First-principles data

crystal; system; functional; remark; desorption energy of the gaseous product [eV]
a-SiO₂ surface with OH coverage of 4.1 nm⁻²; etch step (*O)3Si(OH) + H2O(g) + H2O(g) → (*O)2Si(OH)2 + *OH + H2O(g) (H2O breaking the Si-O back bond, with a second H2O as the proton's relay), Si site with initial Si-O bond lengths of 1.60, 1.63, 1.64 and 1.64 Å, cleavage of the 1.64 Å bond, 1.45 nm² surface cell; rev-vdW-DF2//r2SCAN+rVV10; "not checked against measurements; a better way to the gas may need less; one patch of a glass that a learned potential made; one site of one small amorphous model; the surface is metastable, as it has a lower form"; 0.39